{"compound": "GeO3SSi", "space_group": "P1", "method": "DFT-r2SCAN", "average distance between S and its 2 nearest neighbours [angstrom]": 2.150}
{"compound": "Se2S", "space_group": "C2", "method": "PBE+D3(BJ)", "average distance between S and its 2 nearest neighbours [angstrom]": 2.272, "average distance between Se and its 2 nearest neighbours [angstrom]": 2.353}